compound	space group	theory	remark	elastic stiffness constant C<sub>44</sub> [GPa]	ν<sub>VRH</sub>
InGa<sub>3</sub>N<sub>3</sub>Sb	P3m1	PET-MAD-S 1.6 (machine-learned potential)	doubtful: the cell is unstable against strain in DFT	8.68	0.329